Compound & Space group & System & Functional & Remark & Result \\
\hline
amorphous HfSiO4 & - & reaction Si-O + CH3OH → Si-OCH3 + H-O of one molecule with one Si-O bond, at one 1.62 Å bond picked for a low transition state, with the attacked Si bonded to 4 O, and the leaving O to 1 Si and 2 Hf at angles of 93° and 171° to the bond & PBE0-D3(BJ) on r²SCAN+rVV10 geometries & the same calculation in r2SCAN+rVV10 missed its lab check on reaction energies; a learned potential made the glass; other bonds change too; the search is unsure in glasses with a metal; the attacked bond doesn't fully break & Δ$_{r}$E relative to the infinitely separated molecule and glass, negative if exoergic -0.09 eV \\
Si2N2O & Cmc21 & C on N's site next to C on N's site, in its lowest form at each charge & hybrid DFT (HSE06) & not checked against measurements & acceptor ionization energy (0/−1) 2.46 eV; rate of change with pressure of E$_{T}$ − E$_{V}$ for the (0/-1) level 13 meV/GPa; linear pressure coefficient of E$_{CBM}$ − ε(0/-1) 45 meV/GPa \\
cubic strontium titanate & - & cobalt at the titanium position (CoTi) & DFT (r2SCAN) & - & nearest-neighbour Co–O distance, charge state +3 1.73 Å; Co dopant offset from the lattice site at q = +3 0.24 Å \\
Mg substituting for Si at the (131) twin boundary in C54 TiSi2 & - & one solute atom per 0.73 nm², with a the shortest axis and c the longest & DFT (r2SCAN) & not checked against measurements & energy change on moving the solute from a substitutional site in bulk TiSi$_{2}$ to the most stable segregation site -0.70 eV \\
the reaction CH3C(CH)CH* → CH3C(C)CH* + H* on Al/Cu-terminated θ-CuAl2(101) & - & - & harmonic transition-state theory on r²SCAN+rVV10//rev-vdW-DF2 & the same calculation in rev-vdW-DF2 missed its lab check on barriers; the surface itself rearranges & 200 °C forward rate constant, log10(k/s⁻¹) 2.1; 300 °C forward rate constant, log10(k/s⁻¹) 4.0; 400 °C forward rate constant, log10(k/s⁻¹) 5.4 \\
a-GaZnO (Ga:Zn = 1:1) & - & Ga atom (bonded to 4 O; 3.52 Å from the defect) at an O vacancy with one H 2.5 Å away (charge -1; as H on metal; the missing O was bonded to 1 Ga and 2 Zn; the metals nearest to the vacant site are Ga at 1.6 Å, Zn at 1.7 Å, Zn at 2.2 Å, Ga at 2.9 Å and Ga at 3.3 Å) & DFT (r2SCAN) & not checked against measurements; a learned potential made the glass; metals trap two of the electrons; without the cell's charged background, about 0.2 eV higher per unit of positive charge; with the core hole its sign may differ & Ga 1s binding energy shift in the initial-state approximation, relative to the Ga mean in the pristine film -0.31 eV; initial-state contribution to the Ga 1s binding energy shift, referenced to the same atom with no defect present -0.03 eV \\
adsorbate-free Rh(111) surface & - & ordered monolayer of the thiol C12H23F3S (R-SH → RS* + ½ H2, R = 12,12,12-trifluorododecyl), 2-molecule cell, 4.6 molecules/nm² & rev-vdW-DF2 & this kind of calculation missed its lab check & monolayer thickness (top atom of the uncoated surface to top atom of the molecules, excluding H) 15.2 Å \\
amorphous In-Ga-Zn-O (In:Ga:Zn = 3:2:1) & - & 102 O atoms, quenched structure 5, no defects & LAK on r²SCAN geometries & such values missed their lab check; a learned potential made the glass & all-site mean magnitude of C_Q (e²qQ/h) for ¹⁷O 3.38 MHz; ⟨abs(C_Q)⟩ of ¹⁷O over the 48 sites with 3 metal–O bonds each 4.45 MHz; ⟨abs(C_Q)⟩ of ¹⁷O over the 51 sites with 4 metal–O bonds each 2.44 MHz; ⟨abs(C_Q)⟩ of ¹⁷O over the 3 sites with 5 metal–O bonds each 2.33 MHz \\
bare Pd(111) & - & ordered monolayer of the phosphonic acid C6H7O3P (R-PO(OH)2 → RPO3H* + ½ H2, R = phenyl), 4.36 molecules per nm², 2 per cell & rev-vdW-DF2 & not checked against measurements; r2SCAN+rVV10's magnetism here may be an artefact & substrate workfunction (WF) before SAM deposition 5.56 eV \\
C at a Σ = 13 (431)[-111] symmetric tilt GB in body-centred cubic W & - & solute coverage of one atom per 1.02 nm² & DFT (PBEsol) & the same calculation in r2SCAN missed its lab check & minimum segregation energy over all sites, relative to an interstitial site in bulk W (negative if bound) -2.28 eV \\
amorphous In-Ga-Zn-O (In:Ga:Zn = 2:1:2) & - & O atom (of a hydroxyl; neighbours Zn at 2.07 Å (which has 4 O), In at 2.27 Å (6 O), In at 2.37 Å (6 O); H at 0.970 Å; 0.97 Å from the defect) at interstitial H (charge +1; as a hydroxyl; nearest metals Zn at 2.4 Å, In at 2.7 Å, In at 2.7 Å, In at 2.8 Å and Zn at 2.9 Å), broadening = 1 eV, energy calibrated to expt. ZnO peak & r²SCAN with a full core hole & not checked against measurements; a learned potential made the glass & O K-edge absorption cross section at the 1st of 2 peaks 1.35 Mb; σ$_{peak}$ (O K-edge, 2nd of 2 peaks) 0.84 Mb \\
cadmium selenide (CdSe) & F-43m & (111) slab, 21.2 Å thick slab, stepped cut, 8.67 × 8.67 Å surface cell, γ = 60°, Se atom 0.86 Å below the topmost atom on one of the two faces & DFT (r2SCAN) & may depend on the slab's thickness & q$_{Bader}$ -0.74 e; nearest Se–Cd separation 2.594 Å \\
(0001) face of beta-Si$_{3}$N$_{4}$ bearing 6.0 NH$_{2}$ and 6.0 NH species per square nanometre & - & Ti atom (in a molecule with no bond to the surface; bonded to 4 N) of intact adsorbed Ti(NMe2)4, surface concentration Γ = 0.67 nm⁻² & r²SCAN on r²SCAN+rVV10 geometries & - & Bader charge on Ti in the ground state 2.02 e; Bader charge of Ti with the core hole (hole charge included) 1.74 e; Bader electrons gained by the adsorbate upon core-hole creation (overestimates the charge transfer) 0.07 \\
amorphous In-Ga-Zn-O (In:Ga:Zn = 5:1:3) & - & O atom (bonded to 2 In, 1 Ga and 1 Zn; to 1 In, 1 Ga and 1 Zn without the defect; 3.07 Å from the defect) at an O vacancy (charge +2; the missing O was bonded to 2 In and 2 Zn; nearest metals Zn at 1.8 Å, Zn at 2.0 Å, In at 2.4 Å, In at 2.4 Å and Ga at 3.1 Å) & DFT (r2SCAN) & not checked against measurements; a learned potential made the glass; includes a lasting rearrangement of the glass; without the cell's charged background, about 0.2 eV higher per unit of positive charge; with the core hole its sign may differ & O 1s binding energy shift in the initial-state approximation, relative to the O mean in the pristine film 0.53 eV; initial-state contribution to the O 1s binding energy shift, referenced to the same atom with no defect present 0.05 eV \\
aqueous species Cu(C$_{4}$H$_{2}$O$_{4}$)(H$_{2}$O)$_{3}$⁻ & - & tetrahedral, singlet, ligand bound by 1 carboxyl O; ligand, in any protonation state: maleate & ωB97M-V/SMD//B3LYP-D4 with 12 explicit outer waters & - & total IAO charge on the outer water molecules -0.34 e \\
titanium dioxide (TiO$_{2}$) & P4$_{2}$/mnm & rutile-type, [110] uniaxial tension, all other stress components relaxed & DFT (r2SCAN) & past the first instability in r2SCAN & Ti-O bond length (most elongated bond of this type) under a tensile strain of 13.8% 2.360 Å; Ti-O bond length (most elongated bond of this type) under a tensile strain of 15% 2.404 Å; Ti-O bond length (most elongated bond of this type) under a tensile strain of 17.5% 2.488 Å; Ti-O bond length (most elongated bond of this type) under a tensile strain of 20% 2.575 Å \\
4H-silicon carbide & P6$_{3}$mc & silver at the silicon position (AgSi), 4H polytype, charge 0, spin 3/2, on the hexagonal site of Si, about C3v symmetry, nucleus: Si with 4 C at 1.85 to 1.88 Å, 3.12 Å from the atom with the most spin, mean of 3 alike & hybrid DFT (HSE06) & the isotropic part lacks core polarization & A$_{iso}$(²⁹Si) 5.00 MHz; ²⁹Si dipolar hyperfine coupling T (A∥ = a$_{iso}$ + 2T) -0.18 MHz \\
α-cristobalite SiO2(101) with 4.9 single silanols per nm² & - & reaction Zr-O-H* + SiMe3(NMe2) → Zr-O-SiMe3* + HNMe2 (next cycle's ligand exchange; following O-H* + ZrCl4 → O-ZrCl3* + HCl and then O-ZrCl3* + H2O → O-ZrCl2(OH)* + HCl and then O-ZrCl2(OH)* + H2O → O-ZrCl(OH)2* + HCl and then O-ZrCl(OH)2* + H2O → O-Zr(OH)3* + HCl; the grafted Zr is bonded to one O and one OH of the surface), 1.63 nm² cell & r²SCAN+rVV10 & - & highest occupied level of the slab relative to the vacuum level before the reaction -7.67 eV; lowest unoccupied eigenvalue of the slab prior to the step (E$_{vac}$ = 0) -1.26 eV; ε$_{HOMO}$ of the product slab relative to the vacuum level after removal of any volatile product -7.03 eV; E$_{LUMO}$ − E$_{vac}$ of the slab after reaction, with any gaseous byproduct removed -1.31 eV \\
ordered Hf$_{0.5}$Zr$_{0.5}$O$_{2}$ & Pc & pair made of carbon at the oxygen position and lanthanum at the zirconium position (CO–LaZr), polar orthorhombic polymorph, (001) planes occupied alternately by hafnium and zirconium, defect of net charge +1 at the oxygen position 2.13 to 2.25 Å from 2 Hf and 2.13 to 2.26 Å from 2 Zr & DFT (r2SCAN) & such values missed their lab check & O 1s E$_{B}$(defective) − E$_{B}$(pristine) in the initial-state picture for an atom 5.0 Å from the defect centre 0.39 eV \\
O(2×2)/Ru(0001) surface with hcp-site O at 1/4 ML coverage & - & surface Ru atom (bonded to O and 9 Ru, and to Mo of the adsorbate; 1.3 Å below the adsorbate-free surface's top heavy atom) beside intact adsorbed Mo(NtBu)2(NMe2)2, surface concentration Γ = 0.57 nm⁻² & r²SCAN+rVV10 & - & d_Ru-O 2.06 Å; Ru-Ru bond length (min) 2.51 Å; maximum bond distance r$_{max}$(Ru–Ru) 2.74 Å; bond length between surface Ru and adsorbate Mo 2.64 Å \\
uncoated TiC(100) substrate & - & ordered monolayer of the carboxylic acid C9H18O2 (R-COOH → RCOO* + ½ H2, R = octyl), 1-molecule cell, 3.57 molecules/nm² & BEEF-vdW on rev-vdW-DF2 geometries & not checked against measurements & reaction energy per molecule relative to the uncoated surface and gas-phase molecules (negative = favorable) -1.37 eV; substrate workfunction (WF) before SAM deposition 4.65 eV \\
theta-alumina & C2/m & oxygen divacancy (VO–VO), charge +1, spin 1/2, on the O site with 3 Al at a mean 1.83 Å and the O site with 3 Al at a mean 1.79 Å, about C1 symmetry, nucleus: O with 3 Al at 1.76 to 1.88 Å, 1.78 Å from the atom with the most spin & hybrid DFT (HSE06) & this charge is never the stable one & integrated p spin density inside the atomic PAW sphere 0.018 electrons \\
amorphous In-Ga oxide (In:Ga = 1:1) & - & O atom (bonded to 2 In and 2 Ga at 1.85 to 2.49 Å), defect-free, quenched sample 7 & LAK on r²SCAN geometries & such values missed their lab check; a learned potential made the glass & ¹⁷O C_Q 3.19 MHz \\
single Mo adatom on the Al_0.75Cu_0.25 top layer of Al(111) & - & - & r²SCAN+rVV10 & this method missed its lab check on metal adatoms; functionals disagree on its spin; the added element's arrangement is assumed; one such structure, met by chance & E$_{ads}$ relative to the isolated atom, incorporated or surface-restructured configuration -5.712 eV \\